DFT results

OII-HfO2, temperature: 300, mass of: Hf, mass: 47.9
functional: Boltzmann equation in r2SCAN, with Hf's mass set to 47.9
Tr(κph)/3 at T = 300 K from the phonon Boltzmann equation at the r2SCAN level, with one atomic species assigned a different mass: 8.46 W/m-K
largest eigenvalue of κ_lat (r2SCAN, phonon BTE, T = 300 K, one element's mass altered): 9.12 W/m-K
lowest directional κL at 300 K (r2SCAN, phonon BTE, mass of one element altered): 7.27 W/m-K
lattice thermal conductivity anisotropy κ_max/κ_min at 300 K with one element's mass changed (BTE, r2SCAN): 1.25
direction-averaged κL at 300 K without isotope scattering (r2SCAN phonon BTE, modified atomic mass for one element): 8.48 W/m-K
mean fractional linewidth ⟨Γ/ω⟩ at T = 300 K from the phonon BTE (r2SCAN, one element assigned a different mass): 2.10 %

monoclinic Sr7Au5 (C2/m, No. 12)
functional: r2SCAN
formation enthalpy: -0.68 eV per atom

cation-ordered orthorhombic ZnTiN2
functional: Boltzmann equation in the hybrid HSE06
proportion of lattice thermal conductivity due to interband phonon tunnelling at 300 K (Boltzmann transport, HSE06): 0.92 %
max-to-min anisotropy ratio of the phonon thermal conductivity at 300 K from HSE06 BTE calculations: 1.03
HSE06 Boltzmann-transport lattice thermal conductivity κl along the poorest-conducting direction at 300 K: 24.58 W/m-K
mean ratio of phonon linewidth to phonon frequency at 300 K from the Boltzmann equation with HSE06 force constants: 1.21 %
average lattice thermal conductivity at 300 K (HSE06): 24.9 W/m-K

orthorhombic NbMnB3 (Cmcm, No. 63)
functional: r2SCAN
net spin moment: 0.00 μ_B/atom

orthorhombic NbI2Cl2 (Immm, No. 71)
functional: TASK
computed bandgap energy: 1.46 eV

tetragonal Hf2NbAl (P4/mmm, No. 123), spin-orbit: if heavy
functional: the Boltzmann equation for a metal (on r2SCAN's electron-phonon coupling, with PBEsol's spin-orbit correction)
resistivity due to electron-phonon scattering at 300 K: 47.34 micro-ohm cm
r2SCAN electron-phonon resistivity at 300 K in the lowest-resistivity direction, including any SOC correction: 35.36 micro-ohm cm
resistivity along the most resistive direction divided by that along the least resistive (r²SCAN, any spin-orbit correction included): 4.15
conduction-electron mean free path at 300 K calculated with r2SCAN plus any correction for spin-orbit interaction: 2.3 nm
r2SCAN Drude scattering time τ of electrons at 300 K, including any SOC correction: 5.1 fs
r2SCAN resistivity of a square wire of width 8 nm at 300 K, including any spin-orbit correction: 43.4 micro-ohm cm

Sc2HCl2 (C2/m)
functional: r2SCAN, for the best-conducting or the mean polarisation
photon energy at which the imaginary part of the interband dielectric function reaches 1 (highest-conductivity polarization or polarization average): 0.85 eV
ħω_p of the lowest plasmon (most conductive polarisation or polarisation average): 0.52 eV

monoclinic Ag2HgGeSe3S (Cm, No. 8)
functional: G0W0@r2SCAN (with r2SCAN's spin-orbit coupling added)
computed minimum direct band gap (G0W0+SOC): 0.73 eV
computed energy difference between the lowest direct and fundamental quasiparticle gaps (G₀W₀ including spin–orbit coupling): 0.00 eV

tetragonal Fe3Co4Ge (P4/mmm, No. 123)
functional: r2SCAN
computed bandgap energy: 0.00 eV

zinc-blende InP (F-43m, No. 216)
functional: HSE06
computed bandgap energy: 1.42 eV
lab value: band gap 1.35 eV (sphalerite, at Γ)

BaPt2Al (Pmmn)
functional: r2SCAN
current spin polarization (I_maj − I_min)/(I_maj + I_min): 0.00 %
lowest intraband plasma frequency over all polarization directions: 1.61 eV
largest principal value of the plasma frequency tensor: 5.31 eV
electron mean free path–resistivity product λρ_0: 19.4 10⁻¹⁶ Ω m²
minimum ρλ over the transport axes: 12.5 10⁻¹⁶ Ω m²
ρ × λ (worst-case axis): 95.1 10⁻¹⁶ Ω m²

tetragonal KAgSe (P4/nmm, No. 129)
functional: phonons at Γ and the response to a field (r2SCAN+rVV10)
zero-frequency dielectric constant ε(0) given to AMSET: 12.1
effective polar phonon energy: 18 meV

InGa2Te3 (C2/m), (20-1) surface
functional: r2SCAN
γ_surf: 0.03 J/m^2

orthorhombic Ti2ZnO (Cmcm, No. 63)
functional: r2SCAN
volume per atom: 12.5 Å^3/atom

B3 BeSe, start: r²SCAN, carriers: electrons
functional: G0W0@r2SCAN
smallest principal electron effective mass (G₀W₀): 0.35 m₀
G0W0 electron effective mass along the heaviest direction: 0.35 m₀
assured G0W0 electron DOS effective mass: 0.81 m₀
electron Fermi-surface complexity factor from one-shot GW: 3.6
assured electron complexity factor (G0W0): 3.6

Lu3Mn3Ga2Si (P-62m)
functional: r2SCAN+DMFT at 600 K with a fixed double counting, paramagnetic, with an assumed rate for phonons
DMFT resistivity at 600 K: 278 micro-ohm cm
DFT+DMFT thermopower S(600 K): -2.9 μV K⁻¹